| Crystal | Symmetry | Case | Functional | Remark | Result |
|---|---|---|---|---|---|
| neutral V atom interacting with a neutral Cr atom in vacuum | - | lowest electronic state obtained, classical binary collision, repulsive part of the potential only, energy in the centre-of-mass frame | scalar-relativistic r²SCAN | not checked against measurements | σ_MT(E = 100 eV) 2.76 Å²; σ_MT(E = 300 eV) 1.76 Å²; σ_MT(E = 1000 eV) 0.984 Å²; σ_MT(E = 3000 eV) 0.488 Å² |
| isolated slab of 6 cation layers cleaved from bulk α-Al2O3 (corundum, R-3c) along the (11-20) plane | - | indices for (a, b, c) = (4.8, 4.8, 13.0) Å, 4 HF(ads) per 36 Å² on each side | r²SCAN+rVV10 | not checked against measurements | out-of-plane distance between metal-ion layers 1 and 2, numbered from each free surface and averaged over the two 2.384 Å; out-of-plane distance between metal-ion layers 2 and 3, numbered from each free surface and averaged over the two 2.373 Å; out-of-plane distance between metal-ion layers 3 and 4, numbered from each free surface and averaged over the two 2.375 Å |
| H interstitial in 5:1:6 (In:Ga:Zn) amorphous In-Ga-Zn oxide | - | number of atoms: 162, sample index: 1 | HSE | a learned potential made the glass; the activation energy is too high, to judge by measurements | percolation threshold energy for long-range hopping above the most stable site, charge state +1 1.16 eV |
| the aqueous equilibrium [NbO(OH)3(H2O)2] ⇌ [NbO(OH)4(H2O)]⁻ + H⁺ | - | - | r²SCAN-D4/SMD//B3LYP-D4 with 12 explicit outer waters | the same calculation in ωB97M-V/SMD missed its lab check; the method's mean absolute error on like measurements is 2.6 log units | acidity constant pK_a at 25 °C 4.4 |
| LaAg2 | No. 74 | r2SCAN-relaxed structure, a < b < c | HSE | - | ballistic-limit conductance per cross-sectional area, current crossing the (001) plane 0.463 ×10¹⁵ S/m²; ballistic-limit conductance per cross-sectional area, current crossing the (100) plane 0.525 ×10¹⁵ S/m²; ballistic-limit conductance per cross-sectional area, current crossing the (010) plane 0.417 ×10¹⁵ S/m²; ballistic-limit conductance per cross-sectional area, current crossing the (110) plane 0.514 ×10¹⁵ S/m²; ballistic-limit conductance per cross-sectional area, current crossing the (101) plane 0.516 ×10¹⁵ S/m²; ballistic-limit conductance per cross-sectional area, current crossing the (011) plane 0.460 ×10¹⁵ S/m² |
| AlN | No. 186 | cleavage fracture on a (10-10) plane decorated with Be_Al substitutional defects, wurtzite (B4), planar density of Be: 1.62 at./nm² (1 per 4 planar primitive cells), electrically neutral cell, cut through the 1.79 Å interlayer gap, termination: Al and N on both sides, Be on the relaxed post-cleavage surface | r²SCAN | may depend on the slab's thickness; may be a surface state | ionization potential (IP) of the highest occupied state for the Be-decorated surface 5.64 eV |
| Cl-terminated α-cristobalite SiO2(101) (4.9 Cl/nm²) | - | reaction Mo(CO)6 → Mo(CO)5* + CO, cell footprint 1.63 nm² | optB88-vdW//r²SCAN+rVV10 | r2SCAN+rVV10 missed its lab check on barriers | activation energy E_a referenced to the adsorbed state 1.45 eV; transition-state energy relative to the separated reactants 0.85 eV |
| m-HfO2 | - | O monovacancy paired with an Al dopant on a Hf site (V_O–Al_Hf), charge -1, on the O site with 4 Hf at 2.14 to 2.25 Å, atom: Hf with 6 O at 2.06 to 2.24 Å, 2.1 Å from the defect | r²SCAN | the vacancy's electrons may be shared out unevenly | net Bader charge on Hf in the ground state 2.08 e; change in Hf Bader charge relative to the perfect crystal -0.57 e |